Simulation summary

monoclinic B2F7K in C2, no. 5 by r2SCAN+rVV10 → D_calc 2.39 g/cm³, energy relative to the most stable decomposition products 21 meV per atom, cohesive energy 5.13 eV/atom
chalcopyrite zinc germanium diarsenide by r2SCAN → D_calc 5.30 g/cm³, energy relative to the most stable decomposition products -61 meV per atom, cohesive energy 3.00 eV/atom [experimental value: density 5.32 g/cm³ (chalcopyrite)]
ScZrSi3 in Pmmn by r2SCAN → D_calc 4.24 g/cm³, cohesive energy 5.47 eV/atom, DOS at the Fermi level 0.447 per eV per atom
SrPtSi in I41md by r2SCAN → D_calc 7.59 g/cm³, cohesive energy 5.02 eV/atom, DOS at the Fermi level 0.397 per eV per atom
tetragonal Al2Ge3Mg in I41/amd, no. 141 by r2SCAN → D_calc 4.61 g/cm³, energy relative to the most stable decomposition products 298 meV per atom, cohesive energy 3.23 eV/atom, DOS at the Fermi level 0.37 per eV per atom
TeICl in P21/m by optB86b-vdW → D_calc 4.89 g/cm³, energy relative to the most stable decomposition products 42 meV per atom
monoclinic F7GeLu in P21/c, no. 14 by r2SCAN → D_calc 5.54 g/cm³, energy relative to the most stable decomposition products -92 meV per atom, cohesive energy 5.00 eV/atom
orthorhombic InN4TaTi in Ima2, no. 46 by r2SCAN → D_calc 7.73 g/cm³, energy relative to the most stable decomposition products 18 meV per atom, cohesive energy 5.94 eV/atom
monoclinic O4Rb2TiZn in Pc, no. 7 by r2SCAN → D_calc 4.13 g/cm³, energy relative to the most stable decomposition products 10 meV per atom, cohesive energy 4.74 eV/atom
MoSe3 in P21/m by r2SCAN+rVV10 → D_calc 6.35 g/cm³, energy relative to the most stable decomposition products 253 meV per atom, cohesive energy 3.84 eV/atom, DOS at the Fermi level 0.39 per eV per atom
tetragonal GeHfTe in P4/nmm, no. 129 by r2SCAN+D4 → D_calc 9.87 g/cm³, energy relative to the most stable decomposition products 22 meV per atom, DOS at the Fermi level 0.12 per eV per atom [experimental value: density 9.88 g/cm³ (tetragonal, X-ray density)]
monoclinic AgAuHgS2 in C2/c, no. 15 by r2SCAN+rVV10 → D_calc 8.31 g/cm³, cohesive energy 2.93 eV/atom
tetragonal RbN3 (rubidium azide) in P4/mmm, no. 123 by r2SCAN+rVV10 → D_calc 2.80 g/cm³, cohesive energy 4.02 eV/atom [experimental value: RbN3 (tetragonal F5_2, I4/mcm): density 2.787 g/cm³]
orthorhombic AuIn2Na in Cmcm, no. 63 by r2SCAN+rVV10 → D_calc 8.23 g/cm³, energy relative to the most stable decomposition products -46 meV per atom, cohesive energy 2.92 eV/atom, DOS at the Fermi level 0.30 per eV per atom
Ba2MgCl6 in Fm-3m by r2SCAN+rVV10 → D_calc 3.79 g/cm³, energy relative to the most stable decomposition products 51 meV per atom, cohesive energy 4.28 eV/atom
Mg2PbP2 in Pnma by r2SCAN → D_calc 4.39 g/cm³, energy relative to the most stable decomposition products 84 meV per atom, cohesive energy 3.09 eV/atom